Crystal; Space group; Case; Method; Remark; Result
β-Si3N4(0001) with no adsorbed species; -; "band of the C-C stretch of CH3 bonded to C (mixed with the N-C stretch of CH2 bonded to C and N; the 3rd highest in wavenumber of 3 such; one mode per cell) at the reacting site after the step Hf(NEtMe)4 → Hf(NEtMe)3* + NEtMe*, computational cell 1.5 nm² in area"; PBEsol; "such values missed their lab check in r2SCAN+rVV10; the product may have lower forms"; harmonic normal-mode frequency 898 cm-1
Q³ α-cristobalite SiO2(101) surface (4.9 SiOH nm⁻²); -; band of the O-H stretch of weakly hydrogen-bonded OH bonded to Si (3 modes per cell) at the reacting site after the step O-MoCl4* + BEt3 → O-MoEtCl3* + BEt2Cl (earlier: MoCl5 binds at O-H and loses Cl as HCl), computational cell 1.6 nm² in area; PBEsol; "such values missed their lab check in r2SCAN+rVV10; the product may have lower forms"; harmonic band position averaged over modes with intensities as weights 3550 cm-1
pristine Ru(0001) slab; -; "band of the skeletal bend at C bonded to O, Ru and W (mixed with the skeletal bend at W bonded to four C and four Ru; the lower in wavenumber of 2 such; one mode per cell) at the reacting site after the step W(CO)5* → W(CO)4* + CO* (earlier: W(CO)6 dissociates at its bond to CO), computational cell 1.0 nm² in area"; r²SCAN+rVV10; "such values missed their lab check in r2SCAN+rVV10; the product may have lower forms"; harmonic normal-mode frequency 350 cm-1
HZO; Pc; La–Si defect pair (LaZr–SiHf), polar orthorhombic phase, Hf and Zr in alternate (001) planes, charge -1, C1 symmetry, local vibrational mode: the 3rd highest of 3; r²SCAN; "its lab check passed, but had no case like this; may lie within the host's longitudinal optical band"; "mode frequency (harmonic) 804 cm-1; harmonic frequency with the defect's ²⁸Si replaced by ³⁰Si 800 cm-1"
gallium(III) nitride; -; B–Mn defect pair (BGa–MnGa), charge -1, C1 symmetry, local vibrational mode: the 2nd highest of 7; HSE06 at r²SCAN's lattice; may lie within the host's longitudinal optical band; mode frequency (harmonic) 772 cm-1
Ir(111) with fcc-site O at one-quarter-monolayer coverage in a (2×2) arrangement; -; "band of the skeletal bend at C bonded to three C and Ru (mixed with the skeletal bend at CH2 bonded to two C; the highest in wavenumber of 4 such; one mode per cell) at the reacting site after the step Ru(EtCp)2 → C14H17Ru* + H* (Ru(EtCp)2 dissociates at a C-H bond of an ethyl's CH3), computational cell 1.0 nm² in area"; rev-vdW-DF2; "such values missed their lab check in r2SCAN+rVV10; the product may have lower forms"; harmonic normal-mode frequency 713 cm-1
tetragonal SrTiO3; I4/mcm; Al on Ti's site next to interstitial H, charge 0, C1 but nearly Cs symmetry, local vibrational mode: the highest of 3, mainly a stretch of O-H; HSE06 at r²SCAN's lattice; the perfect host has unstable modes in r2SCAN; mode frequency (harmonic) 3679 cm-1
pristine Mo(110) slab; -; band of the wag of CH2 bonded to C and three Mo (one mode per cell) at the reacting site before the step Et* + H* → C2H6 (earlier: C2H6 dissociates at a bond to H), computational cell 1.1 nm² in area; PBEsol; such values missed their lab check in r2SCAN+rVV10; harmonic normal-mode frequency 1137 cm-1
indium(III) phosphide; -; P–P defect pair (PIn–PIn), charge 0, C1 symmetry, local vibrational mode: the 3rd highest of 15 found about its light atoms; HSE06 at r²SCAN's lattice; further local modes may be missing; ω_harm (64-site cell, 1 k-point) 393 cm-1
gallium(III) arsenide; -; Si–vacancy defect pair (SiAs–VAs), charge 0, C1 symmetry, local vibrational mode: the 2nd highest of 3; HSE06 at r²SCAN's lattice; -; ω_harm (64-site cell, 1 k-point) 401 cm-1
(OH + H)/AlN(10-10) at full coverage (one OH atop each surface Al, one H atop each surface N); -; band of the antisymmetric deformation of CH3 bonded to N (12 modes per cell) at the reacting site after the step O-H* + Hf(NMe2)4 → O-Hf(NMe2)3* + HNMe2, computational cell 0.9 nm² in area; rev-vdW-DF2; the product may have lower forms; harmonic band position averaged over modes with intensities as weights 1436 cm-1
amorphous HfO2 with 6.7 OH per nm²; -; "band of the O-H stretch of weakly hydrogen-bonded OH bonded to two Hf (the lower in wavenumber of 2 such; one mode per cell) at the reacting site before the step O-H* + O-HfCl3* → (O)2HfCl2* + HCl (earlier: HfCl4 binds at O-H and loses Cl as HCl), 1.2 nm² cell"; PBEsol; "such values missed their lab check in r2SCAN+rVV10; one small patch, and a learned potential made the glass"; harmonic normal-mode frequency 3469 cm-1